Computed values

Crystal & Symmetry & Case & Theory & Minimum Na–S interatomic distance in charge state +1 [Å] \\
\hline
ordered GeSe0.75S0.25 & P-1, #2 & Na_i, chemically ordered alloy & DFT-HSE06 & 2.51 \\